Calculated properties

binary-encounter-Bethe (BEB) theory on G0W0 levels//ωB97X-D3(BJ) run on gaseous In(allyl)Me, name: (allyl)(methyl)indium (remark: not checked against measurements) finished: total electron-impact ionization cross section at 8 eV = 0.213 Å², total electron-impact ionization cross section at 10 eV = 0.925 Å², total electron-impact ionization cross section at 12 eV = 1.84 Å², total electron-impact ionization cross section at 15 eV = 3.78 Å², total electron-impact ionization cross section at 20 eV = 7.37 Å², total electron-impact ionization cross section at 30 eV = 12.3 Å²
HSE06 hybrid DFT run on θ-Al2O3 (space group C2/m), F on O's site next to N on O's site, charge +1, spin 1/2, on the O site with 3 Al at a mean 1.83 Å and the O site with 3 Al at a mean 1.79 Å, about C1 symmetry, nucleus: F with 2 Al at 1.80 to 2.09 Å, part of the defect, 2.79 Å from the atom with the most spin (remark: in a test radical the isotropic part was over 25% off the all-electron value) finished: smallest-magnitude principal value of the ¹⁹F hyperfine tensor = -1.22 MHz, middle-magnitude ¹⁹F HFC tensor principal component = -1.26 MHz, ¹⁹F hyperfine A-tensor eigenvalue with the largest absolute value = 21.8 MHz, core-polarization contribution to the isotropic ¹⁹F hyperfine constant = -3.25 MHz
DD-RSH-CAM run on rhombohedral perovskite lanthanum aluminum oxide, vanadium incorporated on the Al sublattice (remark: this method missed its lab check) finished: highest stable charge state = 2 e, minimum stable charge state = -1 e
transition-state theory with Eckart tunneling on PW6B95-D3(BJ)//ωB97X-D3(BJ) run on ligand-exchange pathway from GaH2(CH3) + AlH3 to GaH3 + AlH2(CH3) in the gas phase (remark: not checked against measurements; overstated, as the saddle lies below the reactants; the pair may be trapped as a complex) finished: common logarithm of the high-pressure limiting rate coefficient in cm³ molecule⁻¹ s⁻¹ at 100 °C = -9.3, common logarithm of the high-pressure limiting rate coefficient in cm³ molecule⁻¹ s⁻¹ at 200 °C = -9.4, common logarithm of the high-pressure limiting rate coefficient in cm³ molecule⁻¹ s⁻¹ at 300 °C = -9.7, common logarithm of the high-pressure limiting rate coefficient in cm³ molecule⁻¹ s⁻¹ at 400 °C = -10.1
PBE0-D3(BJ)//ωB97X-D3(BJ) run on gas-phase ion-pair formation e⁻ + YCp2(SiH3) → YCp2⁺ + SiH3⁻ + e⁻ (remark: not checked against measurements) finished: thermodynamic energy threshold E_thr at 0 K = 6.18 eV
r2SCAN meta-GGA run on non-crystalline In–Ga–Zn oxide with [In]:[Ga]:[Zn] = 10:1:1, In atom (bonded to 6 O; 2.67 Å from the defect) at interstitial H (charge -1; as a hydroxyl; nearest metals In at 2.7 Å, In at 2.8 Å, Zn at 2.9 Å, In at 3.2 Å and In at 3.3 Å) (remark: not checked against measurements; a learned potential made the glass; it may ionize in a larger cell; metals trap two of the electrons, and in HSE06 such forms are almost never as stable as charge +1; without the cell's charged background, about 0.2 eV higher per unit of positive charge; with the core hole its sign may differ) finished: ΔEB(In 1s, initial state) with respect to the pristine-film In average = 0.13 eV, initial-state contribution to the In 1s binding energy shift, referenced to the same atom with no defect present = -0.27 eV
rev-vdW-DF2 run on the reaction cyclo[CH2CH2CH2CH2CH2]* → cyclo[CH2CH2CH2CH2CH]* + H* on Ir(100) finished: breaking C-H bond distance at the TS = 1.50 Å, ν‡ (magnitude of the imaginary frequency, fixed slab) = 808 cm⁻¹, Q_ads^TS (Bader, net) = 0.08 e, zero-point vibrational energy correction to the forward reaction barrier = -0.08 eV
PBEsol ΔSCF on r²SCAN+rVV10 geometries run on adsorbate-free W (110) facet, N atom (bonded to 2 C and Sn; one of 2 alike) of intact adsorbed Sn(NMe2)4, θ = 0.88 nm⁻² (remark: not checked against measurements; at best metastable, as a reacted form is lower) finished: Fermi-referenced nitrogen 1s binding energy plus the adsorbate-free surface's work function, minus the 1s binding energy of nitrogen bonded to 2 C and Sn in gaseous Sn(NMe2)4 = -0.90 eV
optB88-vdW//rev-vdW-DF2 run on surface decomposition of CH3N(CH3)CH2CH2NCH3* to CH3N(CH3)CH2CHNCH3* + H* on the Al termination of NiAl(100) (remark: not checked against measurements) finished: ΔEr (each adsorbed species calculated separately) = -0.74 eV
rev-vdW-DF2 run on conversion of one adsorbed N2H4 to 2 adsorbed NH2 species on the molybdenum (321) surface precovered by CH2CHCH2 at an areal density of 2.7 per nm², surface cell area 1.11 nm² finished: dTS(N–N) of the breaking bond = 1.66 Å, ν‡ (magnitude of the imaginary frequency, fixed slab) = 521 cm⁻¹, Q_ads^TS (Bader, net) = -0.14 e, zero-point vibrational energy correction to the forward reaction barrier = -0.08 eV
LDA on r²SCAN+rVV10 geometries run on free-standing (111) slab of polar orthorhombic (Pca21) Hf0.5Zr0.5O2 with 6 cation layers, polar axis c, Hf and Zr in alternate planes, with 1 × (OH⁻ added on the positive face and H⁺ added on the negative face), doped with 1 Ti for Hf per 45 Å² cell, dopants in the outermost cation layer at the polarization's positive face (remark: the same calculation in r2SCAN+rVV10 missed its lab check) finished: E_seg (vs. middle of the film, negative = favorable) = -0.376 eV per Ti
r²SCAN+rVV10 run on Ta-terminated θ-TaN(0001) surface, free of adsorbates, etch step CF4(g) → CF3 (on 3 Ta) + F (on 3 Ta) (CF4 breaking its C-F bond), 0.89 nm² surface cell (remark: a structure isn't fully relaxed; the surface is metastable, as it has a lower form) finished: F-C separation at the saddle point (bond broken in the reaction) = 1.74 Å, lower bound on the magnitude of the transition-state imaginary frequency = 393 cm⁻¹